First-principles data

At the RPA+ on r2SCAN's orbitals level, a neutral Br vacancy in KBr (rock-salt, charge 0, unpaired electrons: 1) (remark: this method missed its lab check) shows a formation energy with the chemical potential set to half the energy of a free Br2 molecule of 4.61 eV.